Simulation summary

Crystal & Symmetry & Functional & Remark & Heat of formation [eV atom⁻¹] \\
\hline
hexagonal NaMg5 & P6/mmm, no. 191 & DFT (PBEsol) & - & 0.11 \\
cubic Cs2PF6 & Fm-3m, no. 225 & DFT (PBEsol) & - & -2.52 \\
orthorhombic Be3ZnTe3S & Ima2, no. 46 & PET-OMAD-S+D3(BJ) (machine-learned potential) & - & -0.42 \\
orthorhombic Zr2RuSi2 & Immm, no. 71 & MS1 & doubtful: it includes the strain energy of another functional's geometry & -0.86 \\